DFT results

crystal	case	theory	remark	isotropic 195Pt hyperfine splitting constant of the atom bearing the most spin density, in the +1 charge state [MHz]
Pt on Si's site near the interface of pseudomorphic Si0.75Ge0.25 on Si(001)	1.9 Å into the Si from interface 1, at a site bonded to 4 Si	HSE	one site in one model; this method missed its lab check	-254.4